First-principles data

Pb2BiO6 [P42/mnm] by r²SCAN -> calculated density 9.14 g/cm³, energy relative to the most stable decomposition products 16 meV per atom, E_coh 3.77 eV/atom, density of states at the Fermi energy 0.19 per eV per atom
NaCuTe [F-43m] by r²SCAN+rVV10 -> calculated density 5.57 g/cm³, energy relative to the most stable decomposition products 101 meV per atom, E_coh 3.09 eV/atom
Li₆LuP₃ [P3̄m1] by r²SCAN -> calculated density 3.30 g/cm³, energy relative to the most stable decomposition products 96 meV per atom, E_coh 3.30 eV/atom
CsZnGaAs₂ [I4̄m2] by r²SCAN+rVV10 -> calculated density 5.42 g/cm³, energy relative to the most stable decomposition products -3 meV per atom, E_coh 2.85 eV/atom
NaFe(CN2)2 [Pnnm] by r²SCAN -> calculated density 2.87 g/cm³, energy relative to the most stable decomposition products 48 meV per atom, E_coh 5.19 eV/atom
SrRh3Pb2 [P6mm] by r²SCAN -> calculated density 10.36 g/cm³, energy relative to the most stable decomposition products 4 meV per atom, E_coh 4.28 eV/atom, density of states at the Fermi energy 0.47 per eV per atom
Sr(OH)2·2H2O [C2] by r²SCAN+rVV10 -> calculated density 2.65 g/cm³, E_coh 3.94 eV/atom
KTlCl4 [I41/a] by r²SCAN -> calculated density 3.47 g/cm³, energy relative to the most stable decomposition products -27 meV per atom, E_coh 2.73 eV/atom
KMnAs [P4/nmm] by r²SCAN -> calculated density 3.78 g/cm³, energy relative to the most stable decomposition products -154 meV per atom, E_coh 3.01 eV/atom
Sc₃Cr₂O₃Cl₉ [P3̄] by r²SCAN+rVV10 -> calculated density 3.09 g/cm³, energy relative to the most stable decomposition products 2 meV per atom, E_coh 4.90 eV/atom
Ti₃VC₂N₂ [I4/mmm] by r²SCAN -> calculated density 5.39 g/cm³, E_coh 6.79 eV/atom, density of states at the Fermi energy 0.37 per eV per atom
BaTiSe₃ [P6₃mc] by r²SCAN+rVV10 -> calculated density 5.42 g/cm³, energy relative to the most stable decomposition products 2 meV per atom, E_coh 4.82 eV/atom
KAg3Se2 [C2/m] by PBE -> calculated density 5.79 g/cm³, energy relative to the most stable decomposition products -8 meV per atom, E_coh 2.70 eV/atom, density of states at the Fermi energy 0.01 per eV per atom
FeF2 [C2/m] by r²SCAN+U -> calculated density 4.26 g/cm³, energy relative to the most stable decomposition products 72 meV per atom [measured: FeF2 (rutile, P42/mnm): density 4.28 g/cm³]
Heusler Fe₂TiAl by r²SCAN -> calculated density 6.38 g/cm³, density of states at the Fermi energy 0.78 per eV per atom
CaCO₃-IIIb by r²SCAN -> calculated density 2.77 g/cm³, E_coh 6.07 eV/atom [measured: CaCO3 (R-3c): cohesive energy 2850 kJ/mol (standard enthalpy of atomisation); CaCO3 (vaterite): density 2.645 g/cm³ (298 K)]
ilmenite-type MnSnO3 [R-3] by r²SCAN+rVV10 -> calculated density 6.18 g/cm³, energy relative to the most stable decomposition products 31 meV per atom, E_coh 5.03 eV/atom
SbBrCl2 [Pnma] by r²SCAN+rVV10 -> calculated density 3.79 g/cm³, energy relative to the most stable decomposition products 2 meV per atom, E_coh 2.68 eV/atom
Fe₂VO₄ [Imma] by r²SCAN+U+rVV10 -> calculated density 5.04 g/cm³, energy relative to the most stable decomposition products 9 meV per atom
Rh₁₆Sn₆Si₇ [Fm3̄m] by r²SCAN -> calculated density 9.84 g/cm³, energy relative to the most stable decomposition products 180 meV per atom, E_coh 5.33 eV/atom, density of states at the Fermi energy 0.38 per eV per atom
BeMnSiO₄ [I4̄] by r²SCAN+U -> calculated density 3.39 g/cm³
MnSb₂S₄ [Ibam] by r²SCAN+rVV10 -> calculated density 3.84 g/cm³, energy relative to the most stable decomposition products 92 meV per atom, E_coh 3.50 eV/atom [measured: MnSb2S4 (Pnma): density 4.512 g/cm³ (single crystal, 295 K, X-ray density, single-crystal X-ray diffraction)]
LiScHfS3 [P3m1] by r²SCAN -> calculated density 5.16 g/cm³, energy relative to the most stable decomposition products 75 meV per atom, E_coh 5.31 eV/atom, density of states at the Fermi energy 0.43 per eV per atom
MgIr₅B₃ [Imm2] by r²SCAN -> calculated density 14.85 g/cm³, E_coh 6.47 eV/atom, density of states at the Fermi energy 0.387 per eV per atom
ScZrNi₂Sn₂ [R3m] by r²SCAN -> calculated density 7.09 g/cm³, energy relative to the most stable decomposition products 9 meV per atom, E_coh 4.95 eV/atom, density of states at the Fermi energy 0.59 per eV per atom
EuRe₂Al₄ [I4/mmm] by r²SCAN -> calculated density 8.99 g/cm³, energy relative to the most stable decomposition products 51 meV per atom, E_coh 4.86 eV/atom, density of states at the Fermi energy 0.39 per eV per atom
Si₃I₃Cl₅ [P1] by r²SCAN+D4 -> calculated density 2.71 g/cm³
PrTi₃Bi₄ [Fmmm] by r²SCAN -> calculated density 9.56 g/cm³, energy relative to the most stable decomposition products -33 meV per atom, density of states at the Fermi energy 0.37 per eV per atom
TlTe [Fm-3m] by r²SCAN+rVV10 -> calculated density 8.66 g/cm³, energy relative to the most stable decomposition products 60 meV per atom, E_coh 2.63 eV/atom, density of states at the Fermi energy 0.53 per eV per atom [measured: TlTe (tetragonal, I4/mcm): density 8.42 g/cm³]
LuAlF₆ [Fm3̄m] by r²SCAN -> calculated density 4.29 g/cm³, energy relative to the most stable decomposition products 36 meV per atom, E_coh 5.72 eV/atom
Mg₃Ti₄V₂N₉ [I4₁/a], spin polarisation off by r²SCAN -> calculated density 4.87 g/cm³, E_coh 5.76 eV/atom, density of states at the Fermi energy 0.384 per eV per atom
KCuF₄ [C2/m] by HSE06 -> calculated density 3.37 g/cm³